Simulation summary

r²SCAN, averaged at 300 K gives Li2S4SiSr in I-42m an average effective mass of holes of 0.90 m0.
r²SCAN, averaged at 300 K predicts that the cesium gallium selenide CsGaSe2 in C2/c has an average effective mass of holes of 2.13 m0.
a calculation of effective masses (r²SCAN on HSE06's structure, without spin-orbit coupling) gives CdSnTeO6 in P312 an average effective mass of holes of 4.33 m0, a DOS effective mass of electrons m_de of 0.27 m0, an electron effective mass in the lightest direction of 0.27 m0, a maximum directional electron effective mass of 0.31 m0, an energy separation to the next conduction band at the CBM of 4.38 eV and a hole DOS mass of 8.06 m0.
r²SCAN+rVV10, averaged at 300 K predicts that the thallium iron selenide TlFeSe2 in C2/m has an average effective mass of holes of 1.24 m0.
r²SCAN+rVV10, averaged at 300 K predicts that hexagonal antiperovskite Ba3NSb in P63/mmc has an average effective mass of holes of 0.33 m0.
r²SCAN+rVV10, averaged at 300 K gives the bismuth magnesium telluride Bi2Mg2Te5 in P-3m1 an average effective mass of holes of 0.53 m0.
a calculation of effective masses (r²SCAN on HSE06's structure, without spin-orbit coupling) gives silver carbonate in P21/m an average effective mass of holes of 1.30 m0, a DOS effective mass of electrons m_de of 0.86 m0, an electron effective mass in the lightest direction of 0.40 m0, a maximum directional electron effective mass of 1.80 m0, an energy separation to the next conduction band at the CBM of 1.98 eV and a hole DOS mass of 4.84 m0.
a calculation of effective masses (r²SCAN on HSE06's structure, without spin-orbit coupling) gives zinc blende cadmium sulphide in F-43m an average effective mass of holes of 0.88 m0, a DOS effective mass of electrons m_de of 0.16 m0, an electron effective mass in the lightest direction of 0.16 m0, a maximum directional electron effective mass of 0.16 m0, an energy separation to the next conduction band at the CBM of 5.00 eV and a hole DOS mass of 2.38 m0. In experiments on CdS (P63mc), the hole mass is 0.8 m_e (300 K). In experiments on CdS (wurtzite, zincblende), the electron mass is 0.21 m_e (300 K).
r²SCAN, averaged at 300 K gives the indium aluminum oxide InAlO3 in R-3 an average effective mass of holes of 2.80 m0.
a calculation of effective masses (r²SCAN on HSE06's structure, without spin-orbit coupling) predicts that ordered KMg0.5Zn0.5P in Pmmn has an average effective mass of holes of 0.58 m0, a DOS effective mass of electrons m_de of 0.21 m0, an electron effective mass in the lightest direction of 0.21 m0, a maximum directional electron effective mass of 0.24 m0, an energy separation to the next conduction band at the CBM of 0.57 eV and a hole DOS mass of 1.10 m0.
a calculation of effective masses (r²SCAN on HSE06's structure, without spin-orbit coupling) gives Ag3AuSe2 in Cmme an average effective mass of holes of 0.43 m0, a DOS effective mass of electrons m_de of 0.30 m0, an electron effective mass in the lightest direction of 0.15 m0, a maximum directional electron effective mass of 1.28 m0, an energy separation to the next conduction band at the CBM of 0.67 eV and a hole DOS mass of 0.54 m0.
a calculation of effective masses (r²SCAN on HSE06's structure, without spin-orbit coupling) predicts that RbSr2Nb3O10 in P4/mmm has an average effective mass of holes of 3.67 m0, a DOS effective mass of electrons m_de of 0.88 m0, an electron effective mass in the lightest direction of 0.30 m0, an energy separation to the next conduction band at the CBM of 0.45 eV, a hole DOS mass of 7.75 m0 and an effective hole mass m_h* along the direction of smallest mass of 2.45 m0.